Calculated properties

Compound & Symmetry & System & Functional & Remark & Density of states within about 0.4 eV of the Fermi level [states/eV per atom] \\
\hline
TiPtS$_{2}$Se$_{2}$ & P-3m1, trigonal & P at the S position, on 1 of 8 sublattice sites & GFN1-xTB (tight binding) & doubtful: it relaxed to a cell whose proportions differ from the given one's by over 8% & 0.974 \\
FePtSi$_{4}$ & R-3m, rhombohedral & neutral Si vacancy defect (3-fold site), 24 atoms per supercell & DFT (PBEsol) & - & 0.474 \\